Computed values

[r2SCAN] Al2 Sr1 Zn2 [I4/mmm]: enthalpy of formation = -0.26 eV atom⁻¹
[r²SCAN+U] Ag1 Fe1 La1 Mg1 O6 [Pc]: volume = 12.0 Å³/atom
[r2SCAN] Al1 C1 Mn2 [P6_3/mmc]: electric field gradient Vzz at Mn = -0.73 ×10²¹ V/m², EFG asymmetry (Mn) = 0.00, absolute value of eQV_zz/h at the manganese nucleus = 5.86 MHz, highest zero-field quadrupole resonance frequency of the Mn nuclei = 1.76 MHz, electric field gradient Vzz at Al = -2.59 ×10²¹ V/m², EFG asymmetry (Al) = 0.00
[r²SCAN+rVV10] vanadium(IV) sulfide [R3m]: modulus of rigidity (G) = 31.0 GPa, Young's modulus (Y) = 76.7 GPa, ν = 0.24, density = 3.61 g/cm^3, bulk modulus (K) = 35.3 GPa, universal anisotropy = 5.0